Formula	Space group	System	Method	Remark	Result
trigonal AuAlSe2	P3m1	-	LAK	doubtful: it includes the strain energy of another functional's geometry	formation energy -0.4 eV atom⁻¹
cubic LaN (lanthanum mononitride)	Fm-3m	in the unit cell of TmN	GGA-PBE	-	mean nearest-neighbour distance 2.413 angstrom; ⟨d⟩ from the La site to its 6 NNs 2.413 angstrom
Mg2CdWTe6	Imm2	-	GGA-PBE	doubtful: it includes the strain energy of another functional's geometry	formation energy -0.1 eV atom⁻¹
tetragonal Sr2NiCoO6	P4/mmm	-	PET-OMat-S (machine-learned potential)	-	atomic volume 12 Å^3/atom